Calculated properties

When Ga_W (site 2 of 3) in TaW3Se6Te2 (space group #25) (on 1 of 6 sublattice sites) is calculated with r2SCAN+rVV10, the DOS within ~0.4 eV of E_F is 0.455 states/eV per atom.
We ran PBEsol on Sb_Ta in gamma′-TaCo3 (with 12.5% antimony) and found that its DOS within ~0.4 eV of E_F is 1.128 states/eV per atom.
When Sr4Ni2Pt6Si3Ge5 (space group #42) is calculated with r²SCAN, the DOS within ~0.4 eV of E_F is 0.494 states/eV per atom and the mixing energy relative to Sr2NiPt3Si4 and Sr2NiPt3Ge4 in the P-4m2 structure is -0.177 meV/atom.
When Pb_Sn in V3Sn (space group #123) (on 1 of 8 sublattice sites) is calculated with LDA, the DOS within ~0.4 eV of E_F is 1.013 states/eV per atom.
We ran r²SCAN on P substituting for C (site 4 of 6) in Nb2W3MoC6 (space group Pmm2) (16.7% P) and found that its DOS within ~0.4 eV of E_F is 0.338 states/eV per atom.
We ran PBEsol on La6In2Al (space group #157) and found that its DOS within ~0.4 eV of E_F is 1.299 states/eV per atom.
We ran HSE06 on Sn substituting for Ga (next to 8 Ga, 2 Mg and 2 Zn) in MgZnGa6 (space group P4/mmm) (1 in 24) and found that its DOS within ~0.4 eV of E_F is 0.318 states/eV per atom.
We ran HSE06 on V_Ti^{0} in Hf3TiC2N2 (space group #123) (32-atom supercell) and found that its DOS within ~0.4 eV of E_F is 0.170 states/eV per atom.
We ran SCAN+rVV10 on Ru7Ir3 (space group #187) and found that its DOS within ~0.4 eV of E_F is 0.817 states/eV per atom.
When Ta_Mo in V2MoSe6 (space group #2) (on 1 of 4 sublattice sites) is calculated with HSE06+D3(BJ), the DOS within ~0.4 eV of E_F is 0.233 states/eV per atom.
We ran vdW-DF3-opt1 on Au substituting for Zn (9-fold site) in Y2PtZn5 (space group P21/m) (1 in 20) and found that its DOS within ~0.4 eV of E_F is 0.504 states/eV per atom.
When P_Se^{0} in ScZrPSe (space group #160) (52-atom supercell) is calculated with PBEsol, the DOS within ~0.4 eV of E_F is 0.328 states/eV per atom.
We ran vdW-DF-C09 on Mg4LaIr2 (space group P42/mnm) and found that its DOS within ~0.4 eV of E_F is 0.407 states/eV per atom.
When Ni_Al (site 1 of 2) in D022 NbAl3 (on 1 of 27 sublattice sites) is calculated with r²SCAN, the DOS within ~0.4 eV of E_F is 0.338 states/eV per atom.
When Ar_i^{0} in MgZr2Al (space group #123) (36-atom supercell) is calculated with r²SCAN, the DOS within ~0.4 eV of E_F is 0.704 states/eV per atom.
When W_Mo in MoAl12 (space group #204) (on 1 of 4 sublattice sites) is calculated with optB86b-vdW (remark: doubtful), the DOS within ~0.4 eV of E_F is 0.323 states/eV per atom.
When Sn_Si (9-fold site) in ScRh3Si7 (space group #167) (on 1 of 28 sublattice sites) is calculated with r²SCAN, the DOS within ~0.4 eV of E_F is 0.190 states/eV per atom.
We ran HSE06 on Sc_La in orthorhombic LaTiO3 (space group #62) (on 1 of 8 sublattice sites) (remark: doubtful: the cells may differ in a second way, such as a distortion that only some of them made, so their differences needn't come from the stated change) and found that its DOS within ~0.4 eV of E_F is 0.242 states/eV per atom.
When In substituting for Mg (12-fold site) in Mg2Rh (space group P-62m) (1 in 18) is calculated with r²SCAN, the DOS within ~0.4 eV of E_F is 0.331 states/eV per atom.
When C_N^{0} in Nb2CN (space group #36) (32-atom supercell) is calculated with HSE06, the DOS within ~0.4 eV of E_F is 0.449 states/eV per atom.
When V_Si^{0} (site 6 of 8) in Si2CGe (space group #8) (48-atom supercell) is calculated with HSE06, the DOS within ~0.4 eV of E_F is 0.173 states/eV per atom.
When LaPtGe2 (space group P21/m) is calculated with PBEsol, the DOS within ~0.4 eV of E_F is 0.390 states/eV per atom.
When Fe7InC2 (space group #225) is calculated with r²SCAN, the DOS within ~0.4 eV of E_F is 0.666 states/eV per atom, the spin polarisation in the vicinity of the Fermi level is -55.73 %, the isotropic shear modulus μ (Hill approximation) is 73.76 GPa, the Young's modulus (Voigt–Reuss–Hill average) is 193.1 GPa, the elastic tensor component C11 is 301.3 GPa and the elastic tensor component C12 is 101.8 GPa.
When Zn_Al in LaScAl2 (space group #123) (with 25% zinc) is calculated with AM05, the DOS within ~0.4 eV of E_F is 0.636 states/eV per atom.
When Cs_K in K2HfTaO6 (space group #225) (on 1 of 8 sublattice sites) is calculated with PBEsol, the DOS within ~0.4 eV of E_F is 0.538 states/eV per atom.
When Ga_Si in Pu3Si2 (space group #127) (on 1 of 12 sublattice sites) is calculated with PBEsol, the DOS within ~0.4 eV of E_F is 3.031 states/eV per atom, the spin polarisation in the vicinity of the Fermi level is 75.12 %, the total magnetic moment per cell is 99.1 μB and the largest local spin magnetic moment μ_spin is 4.931 μB.
We ran r²SCAN on V_O^{0} (next to 1 Fe) in Sr4RuFeO8 (space group #65) (28-atom supercell) and found that its DOS within ~0.4 eV of E_F is 0.164 states/eV per atom, its spin polarisation in the vicinity of the Fermi level is -95.83 %, its total magnetic moment per cell is 14 μB and its largest local spin magnetic moment μ_spin is 3.907 μB.
When Hf2ZrVMn2Si4 (space group #8) is calculated with HSE06, the DOS within ~0.4 eV of E_F is 0.361 states/eV per atom and the mixing energy relative to HfZrMnSi2 and HfVMnSi2 in the C2/m structure is 90.33 meV/atom.
When Cu_V^{0} (site 3 of 5) in V12CuGe3 (space group #47) (32-atom supercell) is calculated with r²SCAN, the DOS within ~0.4 eV of E_F is 1.126 states/eV per atom.
When Nb3Ni (space group #223) is calculated with HSE06, the DOS within ~0.4 eV of E_F is 0.860 states/eV per atom.
We ran PBEsol on Sr_La in lanthanum iron garnet (La3Fe5O12) (on 1 of 12 sublattice sites) and found that its DOS within ~0.4 eV of E_F is 0.424 states/eV per atom, its spin polarisation in the vicinity of the Fermi level is -88.64 %, its total magnetic moment per cell is 69 μB and its largest local spin magnetic moment μ_spin is 3.367 μB.
When Zn substituting for Co in RuCo2PtAl4 (space group C2/m) (1 in 8) is calculated with MS-PBEl, the DOS within ~0.4 eV of E_F is 0.247 states/eV per atom, the spin polarisation in the vicinity of the Fermi level is 15.37 %, the total magnetic moment per cell is 2.185 μB and the largest local spin magnetic moment μ_spin is 0.834 μB.